{"compound": "TcMo₄SiB₂", "space_group": "#140", "method": "a learned potential, harmonic, on a structure that the potential relaxed and DFT didn't", "minimum optical mode frequency at Γ from a machine-learning force field (MLFF, imaginary modes negative) [cm-1]": 75, "ML-potential frequency of the top Gamma-point phonon excluding the LO shift [cm-1]": 564, "lowest cell-doubling zone-boundary phonon frequency (MLIP, imaginary modes shown as negative) [cm-1]": 93, "frequency of the most unstable phonon mode with a machine-learned interatomic potential (negative, or 0 if all modes are stable) [cm-1]": 0, "highest phonon wavenumber calculated with a machine-learning force field [cm-1]": 564, "average phonon frequency from a machine-learning interatomic potential [cm-1]": 288}
{"compound": "La2Gd2Cu2TiO10", "space_group": "P21/c", "method": "a learned potential, harmonic, on a structure that the potential relaxed and DFT didn't", "minimum optical mode frequency at Γ from a machine-learning force field (MLFF, imaginary modes negative) [cm-1]": -49, "ML-potential frequency of the top Gamma-point phonon excluding the LO shift [cm-1]": 774, "lowest cell-doubling zone-boundary phonon frequency (MLIP, imaginary modes shown as negative) [cm-1]": -48, "frequency of the most unstable phonon mode with a machine-learned interatomic potential (negative, or 0 if all modes are stable) [cm-1]": -49, "highest phonon wavenumber calculated with a machine-learning force field [cm-1]": 775}
{"compound": "MgTb₂GeO₆", "space_group": "#14", "system": "element: Ge", "method": "a learned potential, harmonic, on a structure that the potential relaxed and DFT didn't", "minimum optical mode frequency at Γ from a machine-learning force field (MLFF, imaginary modes negative) [cm-1]": 93, "ML-potential frequency of the top Gamma-point phonon excluding the LO shift [cm-1]": 711, "lowest cell-doubling zone-boundary phonon frequency (MLIP, imaginary modes shown as negative) [cm-1]": 75, "frequency of the most unstable phonon mode with a machine-learned interatomic potential (negative, or 0 if all modes are stable) [cm-1]": 0, "highest phonon wavenumber calculated with a machine-learning force field [cm-1]": 722, "average phonon frequency from a machine-learning interatomic potential [cm-1]": 365}
{"compound": "NiAl8Ge", "space_group": "I-4m2", "method": "a learned potential, harmonic, on a structure that the potential relaxed and DFT didn't", "minimum optical mode frequency at Γ from a machine-learning force field (MLFF, imaginary modes negative) [cm-1]": 36, "ML-potential frequency of the top Gamma-point phonon excluding the LO shift [cm-1]": 310, "lowest cell-doubling zone-boundary phonon frequency (MLIP, imaginary modes shown as negative) [cm-1]": -43, "frequency of the most unstable phonon mode with a machine-learned interatomic potential (negative, or 0 if all modes are stable) [cm-1]": -44, "highest phonon wavenumber calculated with a machine-learning force field [cm-1]": 344}
{"compound": "ZnO3H4", "space_group": "R3", "method": "a learned potential, harmonic, on a structure that the potential relaxed and DFT didn't", "minimum optical mode frequency at Γ from a machine-learning force field (MLFF, imaginary modes negative) [cm-1]": -82, "ML-potential frequency of the top Gamma-point phonon excluding the LO shift [cm-1]": 3719, "lowest cell-doubling zone-boundary phonon frequency (MLIP, imaginary modes shown as negative) [cm-1]": -79, "frequency of the most unstable phonon mode with a machine-learned interatomic potential (negative, or 0 if all modes are stable) [cm-1]": -90, "highest phonon wavenumber calculated with a machine-learning force field [cm-1]": 3730}
{"compound": "WO₃ (tungstic oxide)", "space_group": "#176", "method": "a learned potential, harmonic, on a structure that the potential relaxed and DFT didn't", "minimum optical mode frequency at Γ from a machine-learning force field (MLFF, imaginary modes negative) [cm-1]": 40, "ML-potential frequency of the top Gamma-point phonon excluding the LO shift [cm-1]": 1041, "lowest cell-doubling zone-boundary phonon frequency (MLIP, imaginary modes shown as negative) [cm-1]": 17, "frequency of the most unstable phonon mode with a machine-learned interatomic potential (negative, or 0 if all modes are stable) [cm-1]": 0, "highest phonon wavenumber calculated with a machine-learning force field [cm-1]": 1043, "average phonon frequency from a machine-learning interatomic potential [cm-1]": 415}
{"compound": "BaMn2Sn2", "space_group": "I4/mmm", "method": "a learned potential, harmonic, on a structure that the potential relaxed and DFT didn't", "minimum optical mode frequency at Γ from a machine-learning force field (MLFF, imaginary modes negative) [cm-1]": 57, "ML-potential frequency of the top Gamma-point phonon excluding the LO shift [cm-1]": 185, "lowest cell-doubling zone-boundary phonon frequency (MLIP, imaginary modes shown as negative) [cm-1]": 47, "frequency of the most unstable phonon mode with a machine-learned interatomic potential (negative, or 0 if all modes are stable) [cm-1]": 0, "highest phonon wavenumber calculated with a machine-learning force field [cm-1]": 186, "average phonon frequency from a machine-learning interatomic potential [cm-1]": 118}
{"compound": "silver tantalum sulfide (Ag₃TaS₄)", "space_group": "#31", "method": "a learned potential, harmonic, on a structure that the potential relaxed and DFT didn't", "minimum optical mode frequency at Γ from a machine-learning force field (MLFF, imaginary modes negative) [cm-1]": 12, "ML-potential frequency of the top Gamma-point phonon excluding the LO shift [cm-1]": 432, "lowest cell-doubling zone-boundary phonon frequency (MLIP, imaginary modes shown as negative) [cm-1]": -4, "highest phonon wavenumber calculated with a machine-learning force field [cm-1]": 444}
{"compound": "Fe₆Li₃Na₉P₈O₃₂", "space_group": "#146", "method": "a learned potential, harmonic, on a structure that the potential relaxed and DFT didn't", "minimum optical mode frequency at Γ from a machine-learning force field (MLFF, imaginary modes negative) [cm-1]": 60, "ML-potential frequency of the top Gamma-point phonon excluding the LO shift [cm-1]": 1146, "lowest cell-doubling zone-boundary phonon frequency (MLIP, imaginary modes shown as negative) [cm-1]": 50, "frequency of the most unstable phonon mode with a machine-learned interatomic potential (negative, or 0 if all modes are stable) [cm-1]": 0, "highest phonon wavenumber calculated with a machine-learning force field [cm-1]": 1147, "average phonon frequency from a machine-learning interatomic potential [cm-1]": 433}
{"compound": "Zr-Rh-In compound ZrRhIn", "space_group": "#189", "method": "a learned potential, harmonic, on a structure that the potential relaxed and DFT didn't", "minimum optical mode frequency at Γ from a machine-learning force field (MLFF, imaginary modes negative) [cm-1]": 93, "ML-potential frequency of the top Gamma-point phonon excluding the LO shift [cm-1]": 219, "lowest cell-doubling zone-boundary phonon frequency (MLIP, imaginary modes shown as negative) [cm-1]": 43, "frequency of the most unstable phonon mode with a machine-learned interatomic potential (negative, or 0 if all modes are stable) [cm-1]": 0, "highest phonon wavenumber calculated with a machine-learning force field [cm-1]": 241, "average phonon frequency from a machine-learning interatomic potential [cm-1]": 142}
{"compound": "GaVO₄ (gallium orthovanadate)", "space_group": "#161", "method": "a learned potential, harmonic, on a structure that the potential relaxed and DFT didn't", "minimum optical mode frequency at Γ from a machine-learning force field (MLFF, imaginary modes negative) [cm-1]": 32, "ML-potential frequency of the top Gamma-point phonon excluding the LO shift [cm-1]": 1053, "lowest cell-doubling zone-boundary phonon frequency (MLIP, imaginary modes shown as negative) [cm-1]": 34, "frequency of the most unstable phonon mode with a machine-learned interatomic potential (negative, or 0 if all modes are stable) [cm-1]": 0, "highest phonon wavenumber calculated with a machine-learning force field [cm-1]": 1073, "average phonon frequency from a machine-learning interatomic potential [cm-1]": 410}
{"compound": "gallium titanium oxide (Ga₂TiO₅)", "space_group": "#15", "method": "a learned potential, harmonic, on a structure that the potential relaxed and DFT didn't", "minimum optical mode frequency at Γ from a machine-learning force field (MLFF, imaginary modes negative) [cm-1]": 90, "ML-potential frequency of the top Gamma-point phonon excluding the LO shift [cm-1]": 793, "lowest cell-doubling zone-boundary phonon frequency (MLIP, imaginary modes shown as negative) [cm-1]": 62, "frequency of the most unstable phonon mode with a machine-learned interatomic potential (negative, or 0 if all modes are stable) [cm-1]": 0, "highest phonon wavenumber calculated with a machine-learning force field [cm-1]": 884, "average phonon frequency from a machine-learning interatomic potential [cm-1]": 392}
{"compound": "nickel iridium silicide (NiIrSi)", "space_group": "#194", "method": "a learned potential, harmonic, on a structure that the potential relaxed and DFT didn't", "minimum optical mode frequency at Γ from a machine-learning force field (MLFF, imaginary modes negative) [cm-1]": -109, "ML-potential frequency of the top Gamma-point phonon excluding the LO shift [cm-1]": 398, "lowest cell-doubling zone-boundary phonon frequency (MLIP, imaginary modes shown as negative) [cm-1]": -81, "frequency of the most unstable phonon mode with a machine-learned interatomic potential (negative, or 0 if all modes are stable) [cm-1]": -109, "highest phonon wavenumber calculated with a machine-learning force field [cm-1]": 398}
{"compound": "iron tantalum oxide (FeTa₄O₁₁)", "space_group": "#182", "system": "element: Fe", "method": "a learned potential, harmonic, on a structure that the potential relaxed and DFT didn't", "minimum optical mode frequency at Γ from a machine-learning force field (MLFF, imaginary modes negative) [cm-1]": -40, "ML-potential frequency of the top Gamma-point phonon excluding the LO shift [cm-1]": 938, "lowest cell-doubling zone-boundary phonon frequency (MLIP, imaginary modes shown as negative) [cm-1]": -54, "frequency of the most unstable phonon mode with a machine-learned interatomic potential (negative, or 0 if all modes are stable) [cm-1]": -54, "highest phonon wavenumber calculated with a machine-learning force field [cm-1]": 944}
{"compound": "SnTiNi₂YLa₃O₁₂", "space_group": "#11", "method": "a learned potential, harmonic, on a structure that the potential relaxed and DFT didn't", "minimum optical mode frequency at Γ from a machine-learning force field (MLFF, imaginary modes negative) [cm-1]": 44, "ML-potential frequency of the top Gamma-point phonon excluding the LO shift [cm-1]": 724, "lowest cell-doubling zone-boundary phonon frequency (MLIP, imaginary modes shown as negative) [cm-1]": 36, "frequency of the most unstable phonon mode with a machine-learned interatomic potential (negative, or 0 if all modes are stable) [cm-1]": 0, "highest phonon wavenumber calculated with a machine-learning force field [cm-1]": 725, "average phonon frequency from a machine-learning interatomic potential [cm-1]": 326}
{"compound": "CrNbO4", "space_group": "P21212", "method": "a learned potential, harmonic, on a structure that the potential relaxed and DFT didn't", "minimum optical mode frequency at Γ from a machine-learning force field (MLFF, imaginary modes negative) [cm-1]": 117, "ML-potential frequency of the top Gamma-point phonon excluding the LO shift [cm-1]": 825, "lowest cell-doubling zone-boundary phonon frequency (MLIP, imaginary modes shown as negative) [cm-1]": 64, "frequency of the most unstable phonon mode with a machine-learned interatomic potential (negative, or 0 if all modes are stable) [cm-1]": 0, "highest phonon wavenumber calculated with a machine-learning force field [cm-1]": 829, "average phonon frequency from a machine-learning interatomic potential [cm-1]": 401}